DFT results

PET-OMat-S (machine-learned potential) predicts that trigonal Hg5ZnS3Se3 in P3m1 has a shear modulus (VRH average) of 16.57 GPa, a Young's modulus E in the Hill approximation of 44.48 GPa, an elastic stiffness constant C11 of 68.07 GPa, an elastic stiffness constant C12 of 37.71 GPa, an elastic stiffness constant C13 of 32.11 GPa and an elastic stiffness constant C33 of 84.23 GPa.

PET-OMAD-S+D3(BJ) (machine-learned potential) gives trigonal Hf2SnSSe5 in P3m1 a shear modulus (VRH average) of 28.31 GPa, a Young's modulus E in the Hill approximation of 70.04 GPa, an elastic stiffness constant C11 of 117.8 GPa, an elastic stiffness constant C12 of 28.70 GPa, an elastic stiffness constant C13 of 18.31 GPa and an elastic stiffness constant C33 of 58.60 GPa.

MACE-MPA-0 (machine-learned potential) predicts that orthorhombic Ni3Mn3Ga2 in Pmmm (on the lattice of Ni3Zn3Ga2) has a shear modulus (VRH average) of 48.99 GPa, a Young's modulus E in the Hill approximation of 128.6 GPa, a Hill-averaged Poisson ratio of 0.313, a longitudinal wave speed c_L in a polycrystal of 4.813 km s⁻¹, a polycrystalline transverse sound velocity of 2.513 km s⁻¹ and a Θ_D (elastic) of 357.3 K.

PET-OMat-S (machine-learned potential) predicts that tetragonal Sc2OsPd in P4/mmm (on the lattice of Sc2OsNi) has a shear modulus (VRH average) of 71.76 GPa, a Young's modulus E in the Hill approximation of 188.5 GPa, an elastic stiffness constant C11 of 270.7 GPa, an elastic stiffness constant C12 of 117.2 GPa, an elastic stiffness constant C13 of 121.0 GPa and an elastic stiffness constant C33 of 257.9 GPa.

MACE-MPA-0 (machine-learned potential) predicts that Nb4Mn4Ni4Al3Ga in P-43m has a shear modulus (VRH average) of 57.38 GPa, a Young's modulus E in the Hill approximation of 152.5 GPa, an elastic stiffness constant C11 of 193.3 GPa, an elastic stiffness constant C12 of 126.0 GPa, an elastic stiffness constant C44 of 82.04 GPa and a Hill-averaged Poisson ratio of 0.329.

MACE-MPA-0 (machine-learned potential) predicts that tetragonal Mn7Ni in I4/mmm (remark: not the ground state) has a shear modulus (VRH average) of 73.63 GPa, a Young's modulus E in the Hill approximation of 184.6 GPa, an elastic stiffness constant C11 of 173.4 GPa, an elastic stiffness constant C12 of 113.0 GPa, an elastic stiffness constant C13 of 92.55 GPa and an elastic stiffness constant C33 of 181.1 GPa.

rVV10 gives Sr2SI2 in R-3m a shear modulus (VRH average) of 12.07 GPa, a Young's modulus E in the Hill approximation of 30.73 GPa, an elastic stiffness constant C11 of 46.53 GPa, an elastic stiffness constant C12 of 13.54 GPa and an elastic stiffness constant C13 of 13.36 GPa.

PET-OMat-S (machine-learned potential) gives tetragonal CsFe2Bi2 in I4/mmm a shear modulus (VRH average) of 20.06 GPa, a Young's modulus E in the Hill approximation of 51.13 GPa, an elastic stiffness constant C11 of 58.34 GPa, an elastic stiffness constant C12 of 31.86 GPa, an elastic stiffness constant C13 of 27.98 GPa and an elastic stiffness constant C33 of 49.44 GPa.

GGA-PBEsol predicts that rhombohedral La3Au3Sb2AsH3 in R3 has a shear modulus (VRH average) of 45.26 GPa, a Young's modulus E in the Hill approximation of 114.9 GPa, an elastic stiffness constant C11 of 174.9 GPa, an elastic stiffness constant C12 of 64.18 GPa and an elastic stiffness constant C13 of 51.84 GPa.

MACE-MPA-0 (machine-learned potential) gives WAlF6 in Fm-3m a shear modulus (VRH average) of 43.38 GPa, a Young's modulus E in the Hill approximation of 114.1 GPa, an elastic stiffness constant C11 of 255.2 GPa, an elastic stiffness constant C12 of 26.50 GPa, an elastic stiffness constant C44 of 19.57 GPa and a Hill-averaged Poisson ratio of 0.315.

PET-MAD-S 1.6 (machine-learned potential) gives rhombohedral ZrMoCN in R3m a shear modulus (VRH average) of 120.1 GPa, a Young's modulus E in the Hill approximation of 313.1 GPa, an elastic stiffness constant C11 of 420.2 GPa, an elastic stiffness constant C12 of 198.0 GPa, an elastic stiffness constant C13 of 182.0 GPa and an elastic stiffness constant C33 of 421.3 GPa.

PET-MAD-S 1.6 (machine-learned potential) gives orthorhombic BeHg3Se2Te2 in Pmm2 a shear modulus (VRH average) of 18.04 GPa, a Young's modulus E in the Hill approximation of 48.01 GPa, a Hill-averaged Poisson ratio of 0.331, a longitudinal wave speed c_L in a polycrystal of 3.118 km s⁻¹, a polycrystalline transverse sound velocity of 1.568 km s⁻¹ and a Θ_D (elastic) of 170.4 K.

PET-MAD-S 1.6 (machine-learned potential) gives RbKPb2Bi2 in P3m1 a shear modulus (VRH average) of 9.99 GPa, a Young's modulus E in the Hill approximation of 25.24 GPa, an elastic stiffness constant C11 of 30.65 GPa, an elastic stiffness constant C12 of 12.78 GPa, an elastic stiffness constant C13 of 12.49 GPa and an elastic stiffness constant C33 of 24.45 GPa.

GGA-PBEsol predicts that SrPtBr6 in R-3 (on the lattice of SrNiBr6) has a shear modulus (VRH average) of 11.63 GPa, a Young's modulus E in the Hill approximation of 31.84 GPa, an elastic stiffness constant C11 of 61.53 GPa, an elastic stiffness constant C12 of 33.58 GPa and an elastic stiffness constant C13 of 30.79 GPa.

MACE-MPA-0 (machine-learned potential) gives rhombohedral LaAlB2O6 in R-3 a shear modulus (VRH average) of 58.07 GPa, a Young's modulus E in the Hill approximation of 154.4 GPa, an elastic stiffness constant C11 of 310.3 GPa, an elastic stiffness constant C12 of 112.9 GPa, an elastic stiffness constant C13 of 96.75 GPa and an elastic stiffness constant C33 of 179.2 GPa.

PET-OMat-S+D3(BJ) (machine-learned potential) predicts that Xe in P63/mmc (at 1.5 GPa) has a shear modulus (VRH average) of 3.48 GPa, a Young's modulus E in the Hill approximation of 9.34 GPa, an elastic stiffness constant C11 of 14.81 GPa, an elastic stiffness constant C12 of 8.50 GPa, an elastic stiffness constant C13 of 6.52 GPa and an elastic stiffness constant C33 of 16.82 GPa.